First-principles data

We ran CHGNet 0.3.0+D3(BJ) (machine-learned potential) on HfO2 [P42/nmc] (-2% biaxial strain in the (110) plane) and found that its strain-induced change in total energy is 8.864 meV/atom and its average in-plane stress (tensile positive) is -7.254 GPa.
When γ-ZnCl<sub>2</sub> is calculated with DFT-LDA, the compression modulus is 41 GPa. Experimentally, ZnCl2 (phase not stated) has a bulk modulus of 15.1 GPa (low-pressure phase).
We ran DFT-LDA on cubic Cu<sub>4</sub>In<sub>7</sub>Sn [P-43m, no. 215] and found that its lowest zone-center optical phonon frequency (negative if imaginary) is 74.11 cm^-1.
When cubic Mg<sub>3</sub>ZnS<sub>4</sub> [Pm-3m, no. 221] is calculated with DFT (PBEsol), the crystallographic density D<sub>x</sub> is 3.258 g/cm³, the mean nearest-neighbour distance is 2.570 Å, the lattice parameter a is 5.141 Å and the average distance from the S site to its 6 nearest neighbors is 2.570 Å.